DFT results

According to DFT-r2SCAN, heavily sulfur-doped 3C-SiC (F-43m, doping concentration 1.5×10²¹ cm⁻³, 3.12% C-site substitution) (periodically repeated neutral impurity with -43m point symmetry, at the pure host's r2SCAN lattice constants) (remark: not checked against measurements) has a mean nearest-neighbor distance of S of 2.186 Å, a displacement of S from the lattice site of 0.00 Å and a mean nearest-neighbor distance of the replaced atom in the undoped host of 1.887 Å. At the DFT-r2SCAN level, heavily sulfur-doped SiGe (F-43m, 1.5×10²¹ dopant atoms/cm³ on 6.25% of the germanium sites) (ordered alloy, neutral dopants in a periodic supercell, undoped r2SCAN lattice parameters, -43m site symmetry) (remark: not checked against measurements) shows a mean nearest-neighbor distance of S of 2.473 Å, a displacement of S from the lattice site of 0.00 Å and a mean nearest-neighbor distance of the replaced atom in the undoped host of 2.402 Å.